Calculated properties

| Compound | Space group | Case | Functional | Remark | Effective diffusion activation energy at 300 °C, Lu-site vacancy mechanism, E_f + E_m [eV] | Apparent diffusion activation energy at 300 °C, Al antisite–vacancy complex mechanism, formation plus migration [eV] | Total effective activation energy for diffusion by vacancy pairs (divacancies) at 300 °C, formation plus migration [eV] | E_a = E_f + E_m for diffusion by the Lu interstitial mechanism at 300 °C, effective value [eV] |
|---|---|---|---|---|---|---|---|---|
| cubic intermetallic Al3Lu | Pm-3m, #221 | 0.2 at.% excess Al | RPBE + dilute-defect thermodynamics | the same calculation in r2SCAN missed its lab check on diffusion in compounds; a lower path may exist | 3.29 | 3.02 | 3.18 | 4.74 |